DFT results

crystal; space group; system; method; defect formation energy [eV]
SrLaCuO4; I4mm; neutral O vacancy, O-rich; r2SCAN; 1.6
antimony pentoxide; #15; neutral oxygen monovacancy, O-rich conditions; r2SCAN; 2.5
johachidolite (AlB3CaO7); -; neutral boron monovacancy, B-rich conditions; r2SCAN; 10.0
Ti2CuAl5; P4/mmm; neutral Cu vacancy, Cu-rich; r2SCAN; 1.8
Ba2CuFeO5; #123; neutral oxygen monovacancy, O-rich conditions; r²SCAN+U; 1.3
La3N11Si6; #100; neutral nitrogen monovacancy, N-rich conditions; r2SCAN; 4.7
Al5B11Be4O28; #3; neutral aluminum monovacancy, Al-rich conditions; r2SCAN; 11.9
cubic silver molybdate; -; neutral oxygen monovacancy, O-rich conditions; r2SCAN; 3.4
rutile-type chromium dioxide; -; neutral oxygen monovacancy, O-rich conditions; r²SCAN+U; 2.5
defect chalcopyrite zinc aluminum selenide; -; neutral aluminum monovacancy, Al-rich conditions; r2SCAN; 4.4
CdBeSiSe4; I-4; neutral Cd vacancy, Cd-rich; r²SCAN+rVV10; 3.6
O5SbTa; #2; neutral oxygen monovacancy, O-rich conditions; r2SCAN; 3.0